formula & space group & case & functional & remark & result & measured \\
\hline
BN3ScY & C2/m & - & MS2 & doubtful: it includes the strain energy of another functional's geometry & formation energy -1.31 eV per atom & - \\
BaMnSb2 & I4/mmm & under an applied pressure of 0.5 GPa & LDA & - & net magnetic moment 0.00 μB per atom & - \\
Al & Im-3m & - & PBE & - & density 2.654 g/cm³; mean distance to the nearest neighbour 2.799 Å; lattice constant a 3.232 Å; shortest distance from Al to another atom 2.799 Å & Al (phase not stated): density = 2.7 g/cm³ (293 K, cubic) \\
ordered Sn0.25Si0.75 & Fmm2 & uniaxially strained by +3% along [001], zero transverse strain & GFN1-xTB (tight binding) & - & lowest optical phonon at the zone centre (negative if imaginary) 84.76 cm⁻¹ & - \\
Ga3Y & Pm-3m & - & PBEsol & - & formation energy -0.60 eV per atom & - \\
L10 PtZn & P4/mmm & ε_biax = -2.4% in the (001) plane & PBE & - & strain normal to the (001) plane 3.392 % & - \\
GeN2Zn & R3m & uniaxially strained by +2% along [0001], zero transverse strain & MACE-MPA-0+D3(BJ) (machine-learned potential) & - & energy relative to the unstrained cell 4.507 meV/atom; uniaxial stress, positive in tension 6.075 GPa & - \\
Hf2VSnSe8 & P-3m1 & - & vdW-DF-cx & - & density of states within about 0.4 eV of the Fermi level 0.309 states/eV per atom; spin polarisation near the Fermi level 60.36 %; largest spin moment on one atom 1.370 μB & - \\
MoNbSi6W & Fmm2 & under biaxial strain of +1.6% in the (001) plane, other dimensions fixed & PBEsol & - & density of states within about 0.2 eV of the Fermi level 0.304 states/eV per atom; energy relative to the unstrained cell 11.59 meV/atom; mean in-plane stress, positive in tension 8.291 GPa & - \\
N5VW4 & I4/m & under an applied pressure of 3 GPa & BLYP & doubtful & density of states within about 0.2 eV of the Fermi level 0.525 states/eV per atom; largest spin moment on one atom 1.851 μB & - \\
epsilon-NTa & P-62m & ε_biax = +1.5% in the (10-10) plane & r2SCAN & - & density of states within about 0.2 eV of the Fermi level 0.090 states/eV per atom; energy relative to the unstrained cell 10.12 meV/atom; mean in-plane stress, positive in tension 9.470 GPa & - \\
ordered Hf0.5Zr0.5S2 & R-3m & - & PET-OMAD-S (machine-learned potential) & - & volume 18.4 Å³ per atom & - \\